Simulation summary

With PET-MAD-S 1.6 (machine-learned potential), we obtain for TaVMoP<sub>3</sub> (Cm, no. 8) a shear modulus (Hill average) of 125.3 GPa, a Young's modulus (Hill average) of 306.8 GPa, a Poisson's ratio (Hill average) of 0.224, a longitudinal speed of sound in a polycrystal of 6.623 km/s, a transverse speed of sound in a polycrystal of 3.949 km/s and an elastic Debye temperature of 533.8 K. With r2SCANh, we obtain for InFeF6 (P-1) a net moment of 0.00 μB/atom. With DFT (LDA), we obtain for AlVO<sub>4</sub> (F-43m, no. 216) a volume of 20.6 Å³/atom. Calculations on Mg<sub>2</sub>C (Fm-3m, no. 225) (under biaxial strain of +3% in the (001) plane) with r2SCAN+D4 (remark: without LO-TO splitting) yield a top optical phonon of 387 cm-1.